According to transition-state theory on HSE06-D3(BJ)//r²SCAN+rVV10, the reaction Si2H6(g) + H* → SiH3* + SiH4(g) (exchange with a surface group; the molecule's Si atom gives one of its own H atoms to the leaving group, and takes the surface's) at a surface Si atom on H-covered Si(111) (1.15 nm² cell) (remark: not checked against measurements; a higher saddle may lie on the way) has a log10 of the rate coefficient in s⁻¹ for crossing the barrier out of the adsorbed state at 800 °C of 3.9. According to transition-state theory on rev-vdW-DF2//r²SCAN+rVV10, the reaction O-H* + O-ZnMe* → (O)2Zn* + CH4 (later ligand exchange; following O-H* + ZnMe2 → O-ZnMe* + CH4; the grafted Zn is bonded to one O of the surface) on non-crystalline SiO$_{2}$ with 4.1 surface OH per nm² (slab model with a 1.45 nm² lateral cell) (remark: r2SCAN+rVV10 missed its lab check on barriers; may be largely strain; one patch of a glass that a learned potential made) has a log₁₀ of the first-order rate constant for barrier crossing at 100 °C, in s⁻¹ of -3.8, a log₁₀ of the first-order rate constant for barrier crossing at 200 °C, in s⁻¹ of -0.5, a log₁₀ of the first-order rate constant for barrier crossing at 300 °C, in s⁻¹ of 1.7 and a log₁₀ of the first-order rate constant for barrier crossing at 400 °C, in s⁻¹ of 3.2. According to transition-state theory on ωB97M-V//r²SCAN+rVV10, the reaction GeH4(g) → GeH3* + H* (dissociative adsorption) at the two atoms of one dimer (bare Ge and bare Ge) on otherwise H-covered Si(001)-2×1 (2.36 nm² cell) (remark: r2SCAN+rVV10 missed its lab check on barriers) has a log10 of the rate coefficient in s⁻¹ for crossing the barrier out of the adsorbed state at 800 °C of 8.8 and a log10 of the rate coefficient in s⁻¹ for crossing the barrier out of the adsorbed state at 1000 °C of 9.3.